Neutral Mo on the Se site in MoSSe (space group P-6m2, hexagonal) (supercell of 24 atoms) was studied in DFT-LDA, where its net spin magnetization integrated over the cell equals 1.931 μB and its largest on-site spin moment equals 1.407 μB.
Within r2SCAN+D3(BJ)-ATM, a neutral Rh vacancy in B2 ScRh (space group Pm-3m) (32-atom cell) (remark: doubtful) is found to have a net spin magnetization integrated over the cell of 1.086 μB.
Within RPBE, a N-on-O substitution (site 3 of 6) in HfWO5 (space group Pmm2, orthorhombic) (doped with 5% nitrogen) (remark: doubtful: the cell isn't fully relaxed) is found to have a net spin magnetization integrated over the cell of 0.031 μB and a largest on-site spin moment of 0.013 μB.
A neutral O vacancy in K4IrO4 (space group I4/m, tetragonal) (supercell of 36 atoms) was studied in r2SCAN+D3(BJ), where its net spin magnetization integrated over the cell equals 8 μB and its largest on-site spin moment equals 1.079 μB.
A neutral In vacancy in Y3ScIn2N6 (space group Pmmm, orthorhombic) (supercell of 24 atoms) was studied in r2SCAN meta-GGA (remark: doubtful: the moment doesn't fit the electron count, so bands are partly filled on this k-mesh), where its net spin magnetization integrated over the cell equals 2.844 μB and its largest on-site spin moment equals 0.479 μB.
A Br-on-S substitution (site 1 of 3) in Rb2GeS3 (space group C2/m, monoclinic) (doped with 5.56% bromine) was studied in AM05, where its net spin magnetization integrated over the cell equals 1 μB and its largest on-site spin moment equals 0.270 μB.
A Zr-on-Sc substitution (site 2 of 2) in ScAlO3 (scandium aluminate) (space group R3, rhombohedral) (substituted fraction x = 1/8) was studied in RPBE, where its net spin magnetization integrated over the cell equals 0.999 μB and its largest on-site spin moment equals 0.283 μB.
Within PBE+D3(BJ), P substituting for Se (site 1 of 3) in InGa3Se3S (space group P3m1) (1 in 12) (remark: doubtful: the moment doesn't fit the electron count, so bands are partly filled on this k-mesh) is found to have a net spin magnetization integrated over the cell of 0.556 μB and a largest on-site spin moment of 0.064 μB.
Within DFT (PBE), Ga substituting for Ge in CeCu2Ge2 (space group I4/mmm) (1 in 10) is found to have a net spin magnetization integrated over the cell of 2.897 μB and a largest on-site spin moment of 0.576 μB.
Within r2SCAN meta-GGA, a neutral Bi vacancy in NaBiTi2O6 (bismuth sodium titanate) (space group R3, rhombohedral) (supercell of 40 atoms) is found to have a net spin magnetization integrated over the cell of 1 μB and a largest on-site spin moment of 0.198 μB.
Within DFT (PBE), a neutral Al vacancy in LuYAl2O6 (space group Imm2) (40-atom cell) is found to have a net spin magnetization integrated over the cell of 3 μB and a largest on-site spin moment of 0.392 μB.
Within DFT (PBEsol), a neutral Cl vacancy in a sheet of LuInAsCl (supercell of 36 atoms) is found to have a net spin magnetization integrated over the cell of 1 μB and a largest on-site spin moment of 0.044 μB.
Within r2SCAN meta-GGA, a neutral Mg vacancy in rutile magnesium fluoride (space group P4_2/mnm, tetragonal) (supercell of 24 atoms) is found to have a net spin magnetization integrated over the cell of 2 μB.
Neutral S on the Se site in LiCrSSe (space group R3m, rhombohedral) (supercell of 28 atoms) was studied in RPBE, where its net spin magnetization integrated over the cell equals 21 μB and its largest on-site spin moment equals 2.977 μB.
Within DFT (PBE), an Ag-on-Mg substitution in Mg2SiO4 (magnesium orthosilicate) (space group Fd-3m, cubic) (substituted fraction x = 1/16) is found to have a net spin magnetization integrated over the cell of 1 μB and a largest on-site spin moment of 0.382 μB.
A neutral Al vacancy (next to 3 C and 2 O) in Al2CO (aluminum monoxycarbide) (space group P-6m2, hexagonal) (supercell of 32 atoms) was studied in r2SCAN meta-GGA, where its net spin magnetization integrated over the cell equals 1 μB and its largest on-site spin moment equals 0.153 μB.
A neutral Ga vacancy in wurtzite GaP (space group P63mc) (under -1.5% of biaxial strain in the (0001) plane, 36-atom cell) was studied in DFT-LDA (remark: doubtful), where its net spin magnetization integrated over the cell equals 0.215 μB and its largest on-site spin moment equals 0.025 μB.
N substituting for O (next to 2 Si and 1 Ti) in TiSiO4 (space group P2/c) (4.17% N) was studied in vdW-DF-cx, where its net spin magnetization integrated over the cell equals 1 μB and its largest on-site spin moment equals 0.660 μB.
Pb substituting for In (site 1 of 5) in In5AlAs6 (space group P3m1) (1 in 15) was studied in PBE+D3 (remark: doubtful), where its net spin magnetization integrated over the cell equals 0.362 μB and its largest on-site spin moment equals 0.068 μB.
A neutral Ga vacancy in AlGa2As3 (space group Cm, monoclinic) (supercell of 36 atoms) was studied in DFT (PBEsol) (remark: doubtful: it relaxed to a cell whose proportions differ from the given one's by over 8%), where its net spin magnetization integrated over the cell equals 0.117 μB and its largest on-site spin moment equals 0.015 μB.
Within r2SCAN meta-GGA, C substituting for N (site 1 of 3) in BaSi6N8 (space group Imm2) (12.5% C) is found to have a net spin magnetization integrated over the cell of 1 μB and a largest on-site spin moment of 0.338 μB.
Within DFT-LDA, a neutral Sc vacancy in ordered Sc0.5Al0.5N (space group P-6m2, hexagonal) (supercell of 48 atoms) (remark: doubtful: the moment doesn't fit the electron count, so bands are partly filled on this k-mesh) is found to have a net spin magnetization integrated over the cell of 0.674 μB and a largest on-site spin moment of 0.042 μB.
Within PBE+D4, a N-on-O substitution (next to 1 Ga) in ZnTlGaO4 (space group R3m, rhombohedral) (substituted fraction x = 1/16) is found to have a net spin magnetization integrated over the cell of 1 μB and a largest on-site spin moment of 0.558 μB.
A neutral vanadium vacancy in zircon-type yttrium orthovanadate (supercell of 36 atoms) was studied in PBEsol+U, where its net spin magnetization integrated over the cell equals 1 μB and its largest on-site spin moment equals 0.377 μB.